First-principles data

Q: What does r2SCAN give for B1 In4 P4 Sb1 (space group R3m) (under 3 GPa pressure) (remark: doubtful)?
A: The DOS near E_F (about ±0.2 eV) is 0.084 states/eV per atom.

Task: estimate the mBEEF result for In2 Nb5 Ta1 (space group I4/mmm).
Answer: DOS near E_F (about ±0.2 eV) 0.573 states/eV per atom

Q: What does HSE06 give for Sn9C (space group R3m)?
A: The DOS near E_F (about ±0.2 eV) is 0.140 states/eV per atom.

Q: What does r2SCAN give for TiRuAl2 (space group P-6m2)?
A: The DOS near E_F (about ±0.2 eV) is 0.531 states/eV per atom, the mean Fermi speed is 3.564 10⁵ m/s, the isotropic shear modulus μ (Hill approximation) is 91.15 GPa, the Young's modulus (Voigt–Reuss–Hill average) is 227.2 GPa, the C11 is 241.2 GPa and the C12 is 91.42 GPa.

Task: estimate the HISS result for Cu2 Mg1 Pt1 (space group P4/mmm).
Answer: DOS near E_F (about ±0.2 eV) 0.174 states/eV per atom and mean Fermi speed 10.41 10⁵ m/s

Q: What does r2SCAN give for In1 Mg1 Zr2 (space group I4/mmm)?
A: The DOS near E_F (about ±0.2 eV) is 0.860 states/eV per atom, the mean Fermi speed is 3.955 10⁵ m/s, the orientationally averaged unscreened plasma frequency is 4.143 eV, the free-carrier plasma energy in the ab plane is 4.618 eV, the c-axis unscreened plasma energy is 2.974 eV and the ⟨ρλ⟩ (orientational average) is 12.64 10⁻¹⁶ Ω m².

Q: What does LDA give for Ba2 O6 Sc1 Ti1 (space group Fm-3m)?
A: The DOS near E_F (about ±0.2 eV) is 0.691 states/eV per atom, the isotropic shear modulus μ (Hill approximation) is 89.22 GPa, the Young's modulus (Voigt–Reuss–Hill average) is 226.8 GPa, the C11 is 303.2 GPa, the C12 is 95.99 GPa and the C44 is 80.75 GPa.

Task: estimate the SG4 result for W8Hg (space group I4/mmm) (+1.2% uniaxial strain along [001]).
Answer: DOS near E_F (about ±0.2 eV) 0.750 states/eV per atom, E_strain 2.207 meV per atom and σ_uniaxial (tensile > 0) 3.674 GPa